Computed values

Si0.5Ge0.5(100)-2×1:H (one per dimer atom) after H→F exchange at 0.8 per nm², recoil ejection of SiF from the surface, kick along the outward normal to the group SiF as a whole, which has 2 Si-Si and 1 Si-Ge bonds to the surface and whose Si lies 1.57 Å below the highest atom, 1.22 nm² cell at 0 K, one trajectory after a recoil of 8.598 eV by r2SCAN molecular dynamics -> SiF kinetic energy perpendicular to the surface at 8.8 fs 7.65 eV, SiF kinetic energy perpendicular to the surface at 19.3 fs 5.40 eV, SiF kinetic energy perpendicular to the surface at 29.8 fs 3.75 eV, SiF kinetic energy perpendicular to the surface at 44.8 fs 2.78 eV, SiF kinetic energy perpendicular to the surface at 59.8 fs 2.26 eV, SiF kinetic energy perpendicular to the surface at 77.8 fs 1.72 eV